DFT results

PBE+D3(BJ) run on AsTaCl8 (space group P2) finished: As-site bond length averaged over the 2 nearest neighbours = 2.198 Å